Simulation summary

PBE run on FeCoNiSi6 (Imm2) finished: density of states within about 0.2 eV of the Fermi energy = 0.394 states/eV per atom
PBEsol run on cesium palladium nickel antimonide Cs₄PdNiSb₄ (#12) finished: E_f = -0.4 eV per atom